Calculated properties

According to RPBE//rev-vdW-DF2, the reaction AlCpCl2* → AlCl2* + (Cp)* on Al/Cu-terminated θ-CuAl2(101) (remark: this method puts whole depositions too far uphill) has a reaction energy (each species adsorbed separately) of 0.15 eV. At the hybrid DFT (HSE06) level, interstitial-type O defect near the boundary of non-crystalline Al2O3 on non-crystalline In3GaZn2O8 (2.3 Å into amorphous Al2O3 from interface 1, bonded to 2 O at charge +2 and to 1 Al + 1 In + 1 Zn at charge -2) (remark: one site in one model; the glass itself may hold the carrier; not converged with the cell's size; its depth differs with its charge; this method missed its lab check) shows a transition level above valence band of amorphous In3GaZn2O8 (+2/+1) of 0.73 eV, a transition level below conduction band of amorphous In3GaZn2O8 (+2/+1) of 1.54 eV, a transition level above valence band of amorphous Al2O3 (+2/+1) of 0.55 eV and a transition level below conduction band of amorphous Al2O3 (+2/+1) of 4.88 eV. At the DFT (r2SCAN) level, a Ga atom (bonded to 5 O; to 4 O without the defect; 3.77 Å from the defect) at interstitial H (charge -1; as H on metal; nearest metals Ga at 1.6 Å, Ga at 1.8 Å, Zn at 2.8 Å, Ga at 3.1 Å and In at 3.2 Å) in amorphous indium gallium zinc oxide with an atomic ratio of In:Ga:Zn = 1:4:1 (remark: not checked against measurements; a learned potential made the glass; usually not the lowest form at this charge; without the cell's charged background, about 0.2 eV higher per unit of positive charge; with the core hole its sign may differ) shows an initial-state Ga 1s binding-energy shift (relative to its element's mean in the defect-free film) of -0.01 eV and an initial-state Ga 1s binding-energy shift (relative to the same atom without the defect) of -0.45 eV. According to harmonic transition-state theory on optB88-vdW//rev-vdW-DF2, the reaction HfNCl* + H* → HfN* + HCl* on Hf/N-terminated HfN(100) (remark: the same calculation in rev-vdW-DF2 missed its lab check on barriers; freeing the products takes more than this barrier; the path's real top is probably higher; only an estimate, as no saddle converged; a reactant or product has no intact minimum) has a log10 of the forward rate constant in s⁻¹ (200 °C, per site at unit coverages) of -18.6, a log10 of the forward rate constant in s⁻¹ (300 °C, per site at unit coverages) of -12.9 and a log10 of the forward rate constant in s⁻¹ (400 °C, per site at unit coverages) of -8.8. According to hybrid DFT (HSE06), Zr in an interstitial position in hafnon (hafnium silicate) (in the lowest-energy configuration along its migration path) (remark: a rival form or path lies close; not checked against measurements) has a lowest principal value of the elastic dipole (positive if it expands the crystal) (charge +4, Fermi level at the valence band top) of 17.8 eV, a middle principal value of the elastic dipole (positive if it expands the crystal) (charge +4, Fermi level at the valence band top) of 28.5 eV and a highest principal value of the elastic dipole (positive if it expands the crystal) (charge +4, Fermi level at the valence band top) of 39.6 eV. At the RPBE on r2SCAN+rVV10 geometries level, a shorted capacitor of polar (Pca21) HfO2 (111) between Ru(0001) electrodes (6 cation planes thick, hcp Ru strained to fit the film, abrupt single-domain model, polarization counted from cubic fluorite, with 1 O added for each outermost cation at its top interface, polarized toward the top interface) (remark: the same calculation in HSE06 missed its lab check) shows an electron barrier (interface that the polarization points away from) of 2.02 eV, an electron barrier (interface that the polarization points toward) of 2.82 eV, a hole barrier (interface that the polarization points away from) of 2.54 eV and a hole barrier (interface that the polarization points toward) of 1.74 eV. According to DD-PBE0 on HSE06 geometries, a defect pair of a substitutional Au atom and Cr in an interstitial position in c-silicon (charge +1, spin 1, about C3v symmetry, nucleus: Si with 3 Si at 2.35 to 2.40 Å, 1 Au at 2.49 Å and 1 Cr at 2.72 Å, 2.72 Å from the atom with the most spin, mean of 3 alike) (remark: may be spin-contaminated) has a net spin on the atom (in its Voronoi cell) of -0.143 electrons. According to binary-encounter-Bethe (BEB) theory on Hartree-Fock orbitals with an ωB97M-V threshold, gaseous NbF4(NHtBu) (name: (tert-butylamido)tetrafluoroniobium) (remark: not checked against measurements) has a total electron-impact ionization cross section at 100 eV of 18.3 Å², a total electron-impact ionization cross section at 200 eV of 15.8 Å², a total electron-impact ionization cross section at 500 eV of 9.95 Å² and a total electron-impact ionization cross section at 1000 eV of 6.21 Å². At the r2SCAN+rVV10 level, the reaction 1/2 F2(g) → F(surface) on initially bare Nb(110), after adsorbing 6.5 F per nm² (0.92 nm² cell) (remark: this method missed its lab check) shows a mean reaction energy (from zero up to this coverage) of -5.17 eV and a mean reaction energy (from 4.3 per nm² up to this coverage) of -5.23 eV. According to dielectric-dependent range-separated hybrid r2SCAN, Pb substituting for Se in free-standing monolayer 2H-MoSe2 (remark: the defect holds the carrier little better than the perfect sheet does; such values missed their lab check) has a transition level above valence band (-1/-2) of 2.53 eV, a transition level below conduction band (-1/-2) of -0.09 eV and a transition level relative to the vacuum level (-1/-2) of -3.46 eV. According to DFT (r2SCAN), ordered In-for-Ge substitution (1 per 16 Ge sites) in germanium in Fd-3m, cubic (neutral Ge15In supercell, space group F-43m, (111)[11-2] shear, all other stress components relaxed) has a true shear stress (at 21% shear strain) of 5.15 GPa, a true shear stress (at 24.5% shear strain) of 5.40 GPa, a true shear stress (at 25.9% shear strain) of 5.42 GPa, a true shear stress (at 28% shear strain) of 5.38 GPa, a true shear stress (at 31.5% shear strain) of 5.35 GPa and a true shear stress (at 35% shear strain) of 5.27 GPa. According to rev-vdW-DF2, the reaction Ru(Me-amd)2(CO)2* → Ru(Me-amd)(CO)2* + Me-amd* on Ru(0001) precovered with 1.9 Me-amd per nm² (1.59 nm² cell, Me-amd: N,N'-dimethylacetamidinate) (remark: this method missed its lab check on clean surfaces' barriers) has an activation barrier from the adsorbed reactant of 0.43 eV and an energy of the transition state relative to the gas-phase reactant of -3.01 eV. According to r2SCAN+rVV10 on rescaled r2SCAN geometries, the bound H–vacancy pair, with the vacancy on the Mo site, in molybdenum disilicide in I4/mmm, tetragonal (H adjacent to 1 Si) (remark: not checked against measurements) has a binding energy of interstitial H to the vacancy (positive if they attract, without zero-point energy) of 0.66 eV and a binding energy of interstitial H to the vacancy (positive if they attract, with zero-point energy from r2SCAN) of 0.70 eV. At the DD-PBE0 on HSE06 geometries level, Al on Hf's site next to Ta on Hf's site in HfO2 in Pca21 (charge -1, spin 1/2, about C1 symmetry, nucleus: Ta with 7 O at 1.97 to 2.33 Å, part of the defect and with the most spin) (remark: transition-metal guests' couplings missed their lab check; the electron may be partly the host's own; the orbital term is left out, and may be large; the isotropic part lacks core polarization) shows an axial ¹⁸¹Ta hyperfine coupling b (A∥ = a + 2b) of -78.5 MHz. According to PBEsol on r2SCAN+rVV10 geometries, a shorted MIM structure with rhodium-terminated RhAl(001) plates and a (001)-oriented P4mm PbZr0.5Ti0.5O3 insulator (16 cation planes thick, ending in (Zr,Ti)O2 below and PbO above, ordered alloy, CsCl-type RhAl strained to fit the film, abrupt single-domain model) (remark: not checked against measurements; the electrode is strained by up to 5.2%; a band edge is near the Fermi level in r2SCAN+rVV10, so carriers may spill into the film; such voltages were far off in lab checks, mostly with the wrong sign) has a built-in voltage (top electron barrier minus bottom, at zero displacement field) of 0.61 V. According to DFT (r2SCAN), Mo segregant at the N-terminated Cu(111)/WC-type TaN(0001) coincidence interface (areal solute density 1/0.66 nm⁻², commensurate 4:3 surface cells, θ = 30°, ε(TaN) = -0.6%, -0.6%) (remark: not checked against measurements; an idealized interface, with no sites tried inside the TaN; the two sides sheared, so it depends on the coverage; the fracture surfaces are metastable) has a free-surface segregation energy from a substitutional site in bulk Cu (negative if bound) (solute on the TaN fracture surface) of -3.04 eV. According to r2SCAN+rVV10, tetragonal ZrO2 (P42/nmc) with anion-sublattice substitution of 1.56% N and 1.56% H (no applied stress or strain, modeled with a Zr32O62NH cell) has an effective coordination number of Zr of 6.7, a mean bond length of Zr of 2.156 Å, an effective coordination number of O of 3.4, a mean bond length of O of 2.157 Å, an effective coordination number of H of 2.7 and a mean bond length of H of 2.135 Å. At the LAK with a full core hole on r2SCAN geometries level, an O atom (neighbours In at 2.07 Å (which has 4 O), Ga at 2.11 Å (6 O), In at 2.17 Å (6 O), In at 2.21 Å (5 O)) in amorphous In-Ga mixed oxide with a molar In-to-Ga ratio of 3:1 (sample 7, generated by quenching, no defect introduced, smeared by 1 eV, energy axis anchored to the peak position measured for ZnO) (remark: not checked against measurements; a learned potential made the glass) shows a peak cross-section of the O K-edge absorption (1st of 4 peaks) of 0.88 Mb, a peak cross-section of the O K-edge absorption (2nd of 4 peaks) of 0.91 Mb, a peak cross-section of the O K-edge absorption (3rd of 4 peaks) of 0.71 Mb and a peak cross-section of the O K-edge absorption (4th of 4 peaks) of 0.36 Mb. According to rev-vdW-DF2//r2SCAN+rVV10, the reaction PH2C(CH3)3(g) → PHC(CH3)3* + H* (dissociative adsorption) at the two atoms of one dimer (bare As and bare As) on clean InAs(001)-β2(2×4) (top-dimer site, 2.96 nm² simulation cell) (remark: r2SCAN+rVV10 missed its lab check on barriers) has a transition-state energy (relative to the separated reactants) of 0.69 eV and a reverse barrier (from an intermediate) of 1.20 eV. At the r2SCAN+rVV10 level, monoclinic ZrO2 of space group P21/c doped with Y at a 3.12% cation-site fraction and H at a 1.56% anion-site fraction (cell and ions relaxed to zero stress, single Zr31YO63H SQS cell) (remark: not checked against measurements) shows a mean optical permittivity of 4.86. According to RPBE//rev-vdW-DF2, the dissociation of adsorbed CH3CH2OH into adsorbed CH3CHOH and H on the Ir(111) surface precovered with 1.9 MeCp ligands per nm² (1.61 nm² surface supercell) (remark: any barrier to entering the layer is left out) has an energy of the transition state relative to the gas-phase reactant of 1.05 eV. At the rev-vdW-DF2//r2SCAN+rVV10 level, the reaction Zr* + 4 F* + 2 NH3(g) → Zr vacancy + ZrF4(NH3)2(g) at a top Zr atom (originally bonded to 6 F; already out on the surface, 6.4 Å from its lattice site) on m-ZrO2(-111) fluorinated to 18.0 F per nm² (surface: rebuilt, cell area: 1.33 nm²) (remark: not checked against measurements; the last uptake includes an O atom's return to its site; the surface has many rebuilt forms, and lower ones may exist; the surface is metastable, as it has a lower form) shows an overall reaction energy per atom removed of 0.33 eV. According to LAK on r2SCAN geometries, an In atom (bonded to 5 O; to 6 O without the defect; 2.54 Å from the defect) at an O vacancy (charge +2; the missing O was bonded to 3 In and 1 Ga; nearest metals In at 2.4 Å, In at 2.4 Å, In at 2.5 Å, Ga at 2.6 Å and Ga at 2.6 Å) in amorphous In-Ga-Zn oxide (In:Ga:Zn = 2:3:1) (remark: such values missed their lab check, which had only other elements; a learned potential made the glass; includes a lasting rearrangement of the glass) has a quadrupole coupling C_Q of ¹¹⁵In of 230 MHz. According to r2SCAN+rVV10, polar orthorhombic (Pca21) Hf0.5Zr0.5O2 with Mg on 6.25% of the cation sites and compensating vacancies on 3.12% of the O sites ((001) film at -2% biaxial strain, one quasi-random Hf15Zr15Mg2O62 cell, uniform polarization reversal with oxygen crossing the cation planes, through Pbcm) has a mean travel of the anions relative to the cations of 0.751 Å and an effective charge of an anion over its travel of -1.95 e.